Formula	Symmetry	Case	Theory	Remark	Result
dissociation of Al(N(CH₃)₂)2(Me-amd)* into Al(N(CH₃)₂)2* and Me-amd* on Al/Rh-terminated RhAl(110)	-	Me-amd: N,N'-dimethylacetamidinate	harmonic transition-state theory on r2SCAN+rVV10//rev-vdW-DF2	the same calculation in rev-vdW-DF2 missed its lab check on barriers; the barrier may be far too high, as the path may not begin at the reactant's lowest pose	log10 of the forward rate constant in s⁻¹ at 200 °C 9.3; log10 of the forward rate constant in s⁻¹ at 300 °C 10.1; log10 of the forward rate constant in s⁻¹ at 400 °C 10.7; 300 °C reverse rate constant per site at unit coverages, log10(k/s⁻¹) 8.2; log10 of the fraction of gas-phase collisions with the surface that lead to reaction at 300 °C 0.0
α-cristobalite SiO2(101) with 4.9 single silanols per nm²	-	C atom (bonded to 2 H, C and Al; C-C 1.54 Å, C-Al 2.00 Å; one of 2 alike) of intact adsorbed Al(iBu)3, coverage 0.61 per nm²	r2SCAN+rVV10	-	shortest C–H bond length 1.10 Å; maximum C–H bond length 1.11 Å; vertical distance above the highest heavy atom of the adsorbate-free surface 1.7 Å
gaseous Lu(OH)⁺	-	doublet, cation of: hydroxolutetium	ωB97X-D3(BJ)	-	energy of zero-point vibrations 0.349 eV
amorphous Si3N4 with 4.3 NH2 and 4.3 NH per nm²	-	reaction [C6H5S]* + MoCl5 → Cl* + [C6H5S]MoCl4 at a full inhibitor layer of benzenethiol (bound by PhSH + NH2* → C6H5S* + NH3; 3.4 per nm²), 1.16 nm² cell	r2SCAN+rVV10	not checked against measurements; from a constrained structure, not a true saddle; its edge-sharing tetrahedra may be unusually reactive; one patch of a glass that a learned potential made; the slab has a lower form	transition-state level, with the zero of energy at the separated reactants 0.79 eV; activation energy from the adsorbed state 1.38 eV
amorphous In-Ga-Zn-O (In:Ga:Zn = 10:1:1)	-	O atom (bonded to 4 In; 3.43 Å from the defect) at an O vacancy (charge +2; the missing O was bonded to 3 In and 1 Zn; nearest metals Zn at 2.3 Å, In at 2.3 Å, In at 2.4 Å, In at 2.7 Å and Zn at 3.1 Å)	r2SCAN	not checked against measurements; a learned potential made the glass; without the cell's charged background, about 0.2 eV higher per unit of positive charge; with the core hole its sign may differ	initial-state contribution to the O 1s binding energy shift from the average over O atoms in the defect-free film 0.44 eV; defect-induced initial-state shift in the O 1s binding energy of the same atom 0.23 eV
amorphous In-Ga-Zn-O (In:Ga:Zn = 2:1:2)	-	O atom (neighbours Ga at 1.88 Å (which has 5 O), Zn at 1.99 Å (4 O), In at 2.09 Å (5 O)), non-defective cell, melt-quench realization 1, spectrum broadened by 1 eV, photon energies calibrated using the experimental ZnO peak	LAK with a full core hole on r2SCAN geometries	not checked against measurements; a learned potential made the glass	O K-edge XAS peak cross-section (1st of 3 peaks) 0.85 Mb; σ_abs at O K-edge peak 2 of 3 0.93 Mb; photoabsorption cross-section σ at the 3rd of 3 O K-edge peaks 0.53 Mb
AlAs	-	Si-for-As substitution, defects of charge -1 at 1×10²⁰ cm⁻³, 300 K, single-mode relaxation time approximation, no scattering by free electrons or holes	HSE06 (partly with r2SCAN force constants) + T-matrix and Boltzmann transport	the same calculation in r2SCAN missed its lab check on dopants that give free carriers; the defect's scattering is probably a little low	phonon frequency at 50% thermal conductivity accumulation 2.1 THz; phonon mean free path Λ corresponding to a normalized cumulative thermal conductivity of 50% 300 nm
AlN	-	H–vacancy defect pair (Hᵢ–v_N), charge -1, spin 1/2, about C1 symmetry, nucleus: N with 4 Al at 1.87 to 1.90 Å, 1.9 Å from the atom with the most spin	HSE06	-	nitrogen-14 hyperfine interaction tensor eigenvalue closest to zero 23.1 MHz; nitrogen-14 hyperfine interaction tensor eigenvalue with the middle absolute value 23.4 MHz; principal ¹⁴N hyperfine coupling constant of largest magnitude 30.9 MHz; core spin-polarisation contribution to the ¹⁴N Fermi contact term -2.00 MHz
surface reaction MoNI(ads) → MoI(ads) + N(ads) on the Mo/N termination of β-Mo₂N(001)	-	-	harmonic transition-state theory on optB88-vdW//rev-vdW-DF2	the same calculation in rev-vdW-DF2 missed its lab check on barriers; the barrier may be far too high, as the path may not begin at the reactant's lowest pose	log10 of the forward rate constant in s⁻¹ at 200 °C 0.1; log10 of the forward rate constant in s⁻¹ at 300 °C 2.4; log10 of the forward rate constant in s⁻¹ at 400 °C 3.9; 300 °C reverse rate constant per site at unit coverages, log10(k/s⁻¹) 6.5
gamma-TiAl	P4/mmm	r2SCAN structure	r2SCAN + Boltzmann transport with a constant relaxation time	this method missed its lab check on Hall coefficients for a constant mean free path; a component's sign depends on the scattering that is assumed	weak-field ordinary Hall coefficient at 295 K with the magnetic field along the a axis -1.18 ×10⁻¹⁰ m³/C; RH (ordinary, B → 0, B ∥ c, T = 295 K, negative if electron-like) -0.509 ×10⁻¹⁰ m³/C; ordinary Hall coefficient R0 in the weak-field limit at 295 K, averaged over directions (negative for electron-like carriers) -0.954 ×10⁻¹⁰ m³/C
NiSi₂	Fm-3m, No. 225	random substitution of silicon by nickel, 5.8 defects per 100 lattice sites, i.e. 9% of the Si sublattice	r2SCAN on PBEsol geometries	-	density of states at the Fermi level 0.26 states/(eV atom)
CH₃CH₂CH₃(ads) → CH₃CHCH₃(ads) + H(ads) on tetragonal MoSi₂(110) (Mo/Si termination)	-	-	r2SCAN+rVV10//rev-vdW-DF2	not checked against measurements	reaction energy at infinite separation of the adsorbed species 0.49 eV